Computed values

Task: estimate the DFT-PBEsol result for neutral rhodium on the indium site (Rh_In) in In2Mg6Rh (P31m, no. 157) (supercell size: 54 atoms, reference: pure elements).
Answer: ΔE_f -0.2 eV

Task: estimate the DFT-PBEsol result for Ti substituting for Ru in YRuSi (P4/nmm) (1 in 8).
Answer: N(E) within ~0.4 eV of E_F 0.755 states/eV per atom

Task: estimate the DFT-HSE06 result for a titanium substitutional on copper (Ti_Cu) in infinite-layer CuO2Sr (P4/mmm, no. 123) (1-in-8 replacement).
Answer: N(E) within ~0.4 eV of E_F 0.094 states/eV per atom, spin polarisation of the electronic states near the Fermi level 39.55 %, cell spin magnetic moment 0.340 μB and maximum local spin moment 0.620 μB

Q: What does PET-OMAD-S (machine-learned potential) give for Cd4PdPtY3 (Cm, no. 8)?
A: The G_H is 27.44 GPa, the VRH-averaged elastic modulus E is 73.14 GPa, the largest normal-mode wavenumber at the simulation cell's Brillouin-zone center is 196.7 cm^-1, the ΔE_mix vs. C2/m Y3Pd2Cd4 and C2/m Y3Pt2Cd4 is -1.306 meV per atom, the ν_H is 0.333 and the longitudinal acoustic velocity (polycrystalline average) is 3.585 km/s.

Q: What does SG4 give for a (001)-oriented AsRhSc surface (Pnma, no. 62) (3.7 Å thick film)?
A: The work function is 3.0 eV.

Q: What does MACE-MPA-0 (machine-learned potential) give for a calcium substitutional on lithium (Ca_Li) in LiO8 (P-1, no. 2) (1-in-4 replacement) (remark: doubtful: it includes the strain energy of another functional's geometry)?
A: The substitution energy E_sub is -2.4 eV.

Q: What does rVV10 give for TaNb3Se8 (P-3m1)?
A: The volume per atom is 23 A^3/atom.

Q: What does DFT-PBEsol give for a vanadium substitutional on yttrium in AlB2-type B2Y (1-in-8 replacement)?
A: The N(E) within ~0.4 eV of E_F is 0.328 states/eV per atom.

Q: What does OFR2 give for a gallium substitutional on silicon (Ga_Si) (next to 1 Hf, 5 Si, 1 Ta and 3 V) in HfSi6TaV (P2, no. 3) (1-in-24 replacement) (remark: doubtful: it includes the strain energy of another functional's geometry)?
A: The substitution energy E_sub is 0.4 eV.

Q: What does DFT-r2SCAN give for Nb3MoWAl (Cm)?
A: The average distance from Mo to its 8 nearest neighbors is 2.765 Å and the average distance from Nb to its 8 nearest neighbors is 2.820 Å.

Q: What does DFT-PBEsol give for a calcium substitutional on strontium (Ca_Sr) in Mg5Sr (P6/mmm, no. 191) (1-in-12 replacement)?
A: The substitution energy E_sub is 0.2 eV.

Q: What does DFT-r2SCAN give for a (100)-oriented Cu3SbTe4 surface (I-42m, no. 121) (6.0 Å thick film)?
A: The calculated band-gap energy is 0.0 eV.

Task: estimate the HISS result for the (111) surface of VW (Fd-3m) (14.1 Å film).
Answer: calculated band-gap energy 0.0 eV

Q: What does BEEF-vdW give for a (11-20)-oriented N3Nb2Ti surface (P-6m2, no. 187) (8.7 Å thick film) (remark: doubtful: it includes the strain energy of another functional's geometry)?
A: The specific surface energy is 2.8 J/m2.

Q: What does HSE12s give for a (100)-oriented Br2Li4O surface (I4/mmm, no. 139) (3.9 Å thick film)?
A: The VBM depth below vacuum is 6.9 eV.

Q: What does DFT-r2SCAN give for the (010) surface of Mg2GeO4 (Pbam) (9.0 Å film) (remark: doubtful: the reference from which the result counts may be unsound)?
A: The specific surface energy is 1.4 J/m2.

Task: estimate the DFT-PBEsol result for a neutral native aluminum interstitial (Al_i) in Al6As6GaP (R3m, no. 160) (supercell size: 42 atoms, reference: pure elements).
Answer: ΔE_f 2.6 eV

Q: What does DFT-HSE06 give for a (10-10)-oriented CoRh5 surface (P-3m1, no. 164) (6.9 Å thick film)?
A: The N(E) within ~0.2 eV of E_F is 0.533 states/eV per atom, the spin polarisation of the electronic states near the Fermi level is -41.12 % and the maximum local spin moment is 2.370 μB.

Task: estimate the optPBE-vdW result for Br4ClITi2 (Pm, no. 6).
Answer: formation energy from the elements -1.5 eV per atom

Task: estimate the DFT-HSE06 result for a sheet of Mo5S7SeTe2 (remark: doubtful).
Answer: conduction band minimum below the vacuum level 3.9 eV

Q: What does DFT-PBEsol give for the (11-20) surface of PdNi6 (R-3m) (6.3 Å film)?
A: The work function is 4.7 eV.

Task: estimate the HISS result for MnO8SnSr4 (P4/mmm, no. 123) (remark: not the ground state).
Answer: maximum local spin moment 2.801 μB

Q: What does DFT-PBEsol give for InSc2Zr (I-4m2, no. 119)?
A: The volume per atom is 22 A^3/atom.

Q: What does DFT-r2SCAN give for a neutral indium-site vacancy (V_In) (site 1 of 4) in In5Te8Zn (C2, no. 5) (28 atoms/cell)?
A: The N(E) within ~0.4 eV of E_F is 0.282 states/eV per atom.